DFT results

ordered Cd0.875Hg0.125S0.875Se0.125 (space group R3m), +2% uniaxial strain along [0001], other dimensions held / Stillinger-Weber (force field) / strain-induced change in total energy: 3.622 meV per atom / longitudinal stress in uniaxial tension (+) or compression (−): 2.285 GPa
Ni8RhW2 (space group C2/m) / MACE-MPA-0 (machine-learned potential) / volume: 12.1 Å³/atom